At the r2SCAN+SOC level, C₉H₁₃ClN₂O₅ [P-1] shows a r2SCAN Eg w/ SOC of 3.05 eV.